compound & symmetry & case & theory & remark & highest phonon wavenumber at q = 0 (without LO–TO splitting) [1/cm] \\
\hline
SrScPt2Ga2 & P-3m1, #164 & - & hybrid DFT (HSE06) & without LO-TO splitting & 238 \\
LuZrFeGe2 & C2/m, #12 & - & MACE-MPA-0 (machine-learned potential) & without LO-TO splitting & 298 \\
Hg3MgSTe3 & R3m, #160 & - & DFT (LDA) & without LO-TO splitting & 294 \\
Li4UO5 & I4/m, #87 & under biaxial strain of +1.5% in the (001) plane & MACE-MPA-0 (machine-learned potential) & without LO-TO splitting & 689 \\